## BaMgCu2(11-20) surface (P63/mmc), d_slab = 9.0 Å
DFT-r2SCAN results
mean distance to the closest neighbouring atom: 2.664 angstrom
geometric slab thickness excluding atomic radii: 7.176 angstrom
closest atom–atom distance: 2.450 angstrom